Computed values

TASK run on chalcopyrite magnesium germanium arsenide, +2.4% biaxial strain in the (100) plane, other dimensions held finished: directional harmonic mean hole mass ⟨1/mh*⟩⁻¹ = 0.254 m_e